- β-yttrium pyrosilicate, substitutional P on the Si site: r2SCAN with HSE06 band edges (+/−) transition level above the valence band 5.25 eV, (+/−) transition level below the conduction band 1.34 eV
- Ba2BiInSe5 [Cmc21], Sn on In's site: DD-RSH-CAM (+/0) donor level above the valence band 1.60 eV, (+/0) donor level below the conduction band 0.43 eV, (0/−) acceptor level above the valence band 1.64 eV, (0/−) acceptor level below the conduction band 0.39 eV
- ordered Mg0.75Cd0.25Te [P-4m2], Mg on the Cd site: DD-RSH-CAM (2+/0) transition level above the valence band 0.06 eV, (2+/0) transition level below the conduction band 3.34 eV
- zincblende Si0.5Ge0.5 [F-43m], C–vacancy complex (C_Si–V_Si), modeled as an ordered alloy: r²SCAN (remark: C_Si–v_Si(+2) can rearrange into a lower defect; C_Si–v_Si can rearrange into a lower defect; at or just beyond a band edge in HSE06) (2+/+) double donor level above the valence band -0.27 eV
- Cs1 Hg1 Li1 S2 [Cmme], substitutional Ba on the Cs site: DD-RSH-CAM (+/−) transition level above the valence band 3.25 eV, (+/−) transition level below the conduction band 1.16 eV
- beta-SrCN2 [R-3m], interstitial Cu: HSE (+/−) transition level above the valence band 3.52 eV, (+/−) transition level below the conduction band 0.86 eV
- Al4 Se7 Sn1 [Pc], Al interstitial: r2SCAN+rVV10 with HSE06 band edges (remark: further charges may be stable) (3+/2+) triple donor level above the valence band 0.78 eV, (3+/2+) triple donor level below the conduction band 2.44 eV, (2+/+) double donor level above the valence band 1.04 eV, (2+/+) double donor level below the conduction band 2.17 eV, (+/−) transition level above the valence band 2.51 eV, (+/−) transition level below the conduction band 0.70 eV
- As1 P1 Sn1 Zn1 [I212121], substitutional O on the P site: HSE (+/−) transition level above the valence band 0.75 eV, (+/−) transition level below the conduction band 0.39 eV
- Ca1 F4 Zn1 [I41/a], F vacancy: r2SCAN with HSE06 band edges (+/−) transition level above the valence band 5.79 eV, (+/−) transition level below the conduction band 1.97 eV
- magnesium tantalate (MgTa2O6) [Pbcn], substitutional N on the O site, Wyckoff 8d, x = 0.24, y = 0.37, z = 0.42: r2SCAN with HSE06 band edges (3+/2+) triple donor level above the valence band 1.01 eV, (3+/2+) triple donor level below the conduction band 4.75 eV, (0/−) acceptor level above the valence band 2.28 eV, (0/−) acceptor level below the conduction band 3.48 eV
- ordered Hf0.5Zr0.5O2 [P21], Hf interstitial: DD-RSH-CAM (4+/3+) transition level above the valence band 4.16 eV, (4+/3+) transition level below the conduction band 2.57 eV, (+/0) donor level above the valence band 4.96 eV, (+/0) donor level below the conduction band 1.78 eV
- Mo2 N7 Sr5 [P-1], N vacancy, Wyckoff position 2i (0.47, 0.35, 0.42): r2SCAN with HSE06 band edges (remark: further charges may be stable) (+/0) donor level above the valence band 1.50 eV, (+/0) donor level below the conduction band 0.59 eV
- dolomite calcium magnesium carbonate, substitutional Li on the Ca site: HSE (remark: further charges may be stable) (0/−) acceptor level above the valence band 0.91 eV, (0/−) acceptor level below the conduction band 6.30 eV
- ordered Cd0.8Zn0.2Se [R3m], substitutional Dy on the Cd site, Wyck. 3a, frac. coords. 0 0 0: HSE (remark: 4f levels left out) (+/0) donor level above the valence band 1.55 eV, (+/0) donor level below the conduction band 0.02 eV
- As2 Ba3 O16 P4 [C2/c], substitutional C on the O site, at (0.16, 0.43, 0.34), Wyckoff 8f: r2SCAN with HSE06 band edges (−/2−) double acceptor level above the valence band 4.05 eV, (−/2−) double acceptor level below the conduction band 2.12 eV
- Ba1 Cu1 S3 Sc1 [Cmcm], substitutional Zr on the Sc site: HSE (remark: further charges may be stable) (+/0) donor level above the valence band 1.61 eV, (+/0) donor level below the conduction band 0.16 eV